We ran r2SCAN on AgMgF4 [Cc] and found that its theoretical band-gap energy is 0.81 eV.
When BaYAuSe3 [Cmcm] is calculated with an optimally tuned hybrid with spin-orbit coupling, the theoretical band-gap energy is 2.27 eV.
When Bi2TcO5 [P4/ncc] is calculated with r2SCAN+rVV10, the theoretical band-gap energy is 0.81 eV.
We ran r2SCAN+rVV10 on Zr3O5(O2) [Immm] and found that its theoretical band-gap energy is 3.24 eV.
When YMg3AsP2 [C2/m] is calculated with r2SCAN+rVV10, the theoretical band-gap energy is 1.01 eV.
We ran HSE06+D3 on VOSe [C2/m] and found that its theoretical band-gap energy is 0.00 eV.
We ran r2SCAN on LaNi8 [R-3m] and found that its theoretical band-gap energy is 0.00 eV.
When Ca4Zn2NiO2S5 [C2/m] is calculated with r2SCAN, the theoretical band-gap energy is 0.00 eV.
When SbSI [P3m1] is calculated with HSE06, the theoretical band-gap energy is 2.00 eV. Measurements on SbSI (phase not stated) find an optical gap of 1.95 eV (single crystal, light polarized perpendicular to spontaneous polarization, optical absorption).
When Ag2HgZnCl4 [I-42m] is calculated with r2SCAN, the theoretical band-gap energy is 1.89 eV.
We ran r2SCAN on Ti4Fe7CuSn2Ge2 [Cmm2] and found that its theoretical band-gap energy is 0.00 eV.
We ran HSE06 on K2LiTa3O9 [Cmmm] and found that its theoretical band-gap energy is 3.63 eV.